Simulation summary

According to r2SCAN+U shifted to the HSE06 gap, the gallium vanadium oxide GaVO3 in P21/m has a principal index of refraction at λ = 589 nm with vibration direction 5° from c of 1.95, a refractive index at 589 nm in a direction 28° from the b axis of 2.03 and a principal refractive index at 589 nm (29° from a) of 2.03.